{"formula": "Hf2Ga2Al", "sg": "Fdd2", "xc": "DFT-r2SCAN", "ratio of absorption cross-section to particle volume for a small sphere suspended in water at wavelengths of 400 to 700 nm [μm²/μm³]": 13, "ratio of absorption cross-section to particle volume for a small sphere suspended in water at wavelengths of 700 to 1350 nm [μm²/μm³]": 5.4}
{"formula": "ZrSnSe2", "sg": "R-3m", "xc": "r²SCAN+rVV10", "ratio of absorption cross-section to particle volume for a small sphere suspended in water at wavelengths of 400 to 700 nm [μm²/μm³]": 27, "ratio of absorption cross-section to particle volume for a small sphere suspended in water at wavelengths of 700 to 1350 nm [μm²/μm³]": 9.8}
{"formula": "LaCuGa", "sg": "P-6m2", "xc": "DFT-r2SCAN", "ratio of absorption cross-section to particle volume for a small sphere suspended in water at wavelengths of 400 to 700 nm [μm²/μm³]": 21, "ratio of absorption cross-section to particle volume for a small sphere suspended in water at wavelengths of 700 to 1350 nm [μm²/μm³]": 5.5}
{"formula": "ZrAg2Zn3", "sg": "P4/mmm", "xc": "DFT-r2SCAN", "ratio of absorption cross-section to particle volume for a small sphere suspended in water at wavelengths of 400 to 700 nm [μm²/μm³]": 23, "ratio of absorption cross-section to particle volume for a small sphere suspended in water at wavelengths of 700 to 1350 nm [μm²/μm³]": 3.1}
{"formula": "ScGa3", "sg": "P63/mmc", "xc": "DFT-r2SCAN", "ratio of absorption cross-section to particle volume for a small sphere suspended in water at wavelengths of 400 to 700 nm [μm²/μm³]": 9.0, "ratio of absorption cross-section to particle volume for a small sphere suspended in water at wavelengths of 700 to 1350 nm [μm²/μm³]": 3.1}
{"formula": "Sr3YAg4", "sg": "P4/mmm", "xc": "DFT-r2SCAN", "ratio of absorption cross-section to particle volume for a small sphere suspended in water at wavelengths of 400 to 700 nm [μm²/μm³]": 33, "ratio of absorption cross-section to particle volume for a small sphere suspended in water at wavelengths of 700 to 1350 nm [μm²/μm³]": 13}
{"formula": "Sr2NiAgAs2", "sg": "P-6m2", "xc": "DFT-r2SCAN", "ratio of absorption cross-section to particle volume for a small sphere suspended in water at wavelengths of 400 to 700 nm [μm²/μm³]": 13, "ratio of absorption cross-section to particle volume for a small sphere suspended in water at wavelengths of 700 to 1350 nm [μm²/μm³]": 11}
{"formula": "La2IrSi2", "sg": "C2/m", "xc": "DFT-r2SCAN", "ratio of absorption cross-section to particle volume for a small sphere suspended in water at wavelengths of 400 to 700 nm [μm²/μm³]": 16, "ratio of absorption cross-section to particle volume for a small sphere suspended in water at wavelengths of 700 to 1350 nm [μm²/μm³]": 6.2}
{"formula": "TiPt9In2", "sg": "P4/mmm", "xc": "DFT-r2SCAN", "ratio of absorption cross-section to particle volume for a small sphere suspended in water at wavelengths of 400 to 700 nm [μm²/μm³]": 9.8, "ratio of absorption cross-section to particle volume for a small sphere suspended in water at wavelengths of 700 to 1350 nm [μm²/μm³]": 2.8}
{"formula": "Sc2CuGa2", "sg": "P4/mbm", "xc": "DFT-r2SCAN", "ratio of absorption cross-section to particle volume for a small sphere suspended in water at wavelengths of 400 to 700 nm [μm²/μm³]": 18, "ratio of absorption cross-section to particle volume for a small sphere suspended in water at wavelengths of 700 to 1350 nm [μm²/μm³]": 6.2}
{"formula": "Ti2Ni9Si", "sg": "P4/mmm", "xc": "DFT-r2SCAN", "ratio of absorption cross-section to particle volume for a small sphere suspended in water at wavelengths of 400 to 700 nm [μm²/μm³]": 9.7, "ratio of absorption cross-section to particle volume for a small sphere suspended in water at wavelengths of 700 to 1350 nm [μm²/μm³]": 2.2}
{"formula": "Ca4Mg3Ag", "sg": "P4/mmm", "xc": "DFT-r2SCAN", "ratio of absorption cross-section to particle volume for a small sphere suspended in water at wavelengths of 400 to 700 nm [μm²/μm³]": 38, "ratio of absorption cross-section to particle volume for a small sphere suspended in water at wavelengths of 700 to 1350 nm [μm²/μm³]": 6.8}